First-principles data

Within HSE06 hybrid DFT, Co2ZnBaF8 [P-1] is found to have a calculated minimum vertical gap between the valence and conduction bands of 4.70 eV.

Within HSE06 hybrid DFT, PdRbCsF4 [Pmmm] is found to have a calculated minimum vertical gap between the valence and conduction bands of 3.98 eV and a calculated band gap with SOC of 3.94 eV.

Within HSE06 hybrid DFT, SnAs2O7 [P21/c] is found to have a calculated minimum vertical gap between the valence and conduction bands of 4.79 eV, a calculated band gap with SOC of 4.79 eV and a calculated minimum vertical band gap in the presence of SOC of 4.79 eV.

Bi2SrBa3O9 [P-3m1] was studied in HSE06 hybrid DFT, where its calculated minimum vertical gap between the valence and conduction bands equals 1.53 eV, its calculated band gap with SOC equals 1.47 eV and its calculated minimum vertical band gap in the presence of SOC equals 1.47 eV.

CH6ClNO [Pbcm] was studied in HSE06 hybrid DFT, where its calculated minimum vertical gap between the valence and conduction bands equals 6.91 eV and its calculated band gap with SOC equals 6.90 eV.

Within HSE06 hybrid DFT, Na3AgNp3S8 [R-3m] is found to have a calculated minimum vertical gap between the valence and conduction bands of 1.38 eV.

Within HSE06 hybrid DFT, C16H9N3O2S2 [P21] is found to have a calculated minimum vertical gap between the valence and conduction bands of 2.21 eV and a calculated band gap with SOC of 2.16 eV.

UCaSr2S6 [P21/c] was studied in r²SCAN+rVV10, where its calculated minimum vertical gap between the valence and conduction bands equals 1.21 eV and its calculated band gap with SOC equals 1.05 eV.